Calculations on ordered Sn0.5Ge0.5Se0.5Te0.5 (Pmn2_1) (-0.75% [100] uniaxial strain) with rev-vdW-DF2 yield a lattice constant a of 4.123 Å, a lattice constant b of 11.42 Å, a lattice constant c of 4.741 Å, a density of 5.920 g/cm³, a mean distance to the nearest neighbour of 2.774 Å and a shortest distance from Sn to its first shell of neighbours of 2.958 Å. With PBE, we obtain for Be8NbCr3 (P3m1) a net moment of 0.00 μB per atom. With PBEsol, we obtain for the scandium bismuth oxide ScBiO3 (R3c) a lattice constant a of 5.718 Å, a lattice constant c of 14.32 Å, a density of 7.421 g/cm³ and a mean distance to the nearest neighbour of 2.106 Å. Calculations on 2H-molybdenum ditelluride (P6_3/mmc) (+2% uniaxial deformation along [11-20], cell otherwise fixed) with vdW-DF-cx yield a lowest optical phonon at the zone centre (negative if imaginary) of 18.45 cm⁻¹. With LDA, we obtain for RbH (P63/mmc) (remark: without LO-TO splitting) a top optical phonon of 607 cm⁻¹. Calculations on sinoite (disilicon dinitride oxide) with LDA yield a mean electron mass of 0.48 electron masses. Calculations on ZrSi3C2Ge2 (R3m) (at 12 gigapascals) with PBEsol yield a lattice constant a of 2.981 Å, a lattice constant c of 42.56 Å, a density of 5.243 g/cm³, a mean distance to the nearest neighbour of 2.079 Å, a shortest distance from Si to its first shell of neighbours of 1.808 Å and a longest distance from Si to its first shell of neighbours of 2.593 Å. Calculations on the lutetium nickel silicide LuNi2Si2 (I4/mmm) (biaxially strained by -1% in the (001) plane) with r²SCAN yield a lowest optical phonon at the zone centre (negative if imaginary) of 143.1 cm⁻¹. Calculations on In2GaAs2Sb (Imm2) (biaxially strained by -0.75% in the (001) plane) with MACE-MPA-0 (machine-learned potential) yield a volume of 29.6 Å³ per atom. Calculations on VSiCSn (R3m) with rev-vdW-DF2 yield a density of states within about 0.2 eV of the Fermi level of 0.927 states/eV per atom, a spin polarisation near the Fermi level of 8.97 % and a largest spin moment on one atom of 1.681 μB. Calculations on a sheet of GeYSbSe4 (on the lattice of GeBiSbSe4) with HSE06@PBE yield an electron affinity of 4.45 eV. Calculations on the nickel gold germanide Ni2AuGe (Fm-3m) (at 3 gigapascals) with PET-OMat-S (machine-learned potential) yield a volume of 13.3 Å³ per atom. Calculations on ordered Ge0.5Si0.5C (P3m1) with GFN1-xTB (tight binding) (remark: without LO-TO splitting) yield a top optical phonon of 714 cm⁻¹. Calculations on the zirconium tantalum carbide ZrTa5C6 (P-3m1) (-1% [11-20] uniaxial strain) with r²SCAN yield a lattice constant a of 3.178 Å, a lattice constant c of 15.63 Å, a density of 13.05 g/cm³, a mean distance to the nearest neighbour of 2.231 Å, a shortest distance from C to its first shell of neighbours of 2.214 Å and a longest distance from C to its first shell of neighbours of 2.323 Å. Calculations on Ba2Fe4P3Br3 (Amm2) with PET-OMat-S (machine-learned potential) (remark: without LO-TO splitting) yield a top optical phonon of 366 cm⁻¹. With PBE, we obtain for SiSn (Pmm2) (remark: doubtful: it includes the strain energy of another functional's geometry) an energy of formation of 0.17 eV per atom.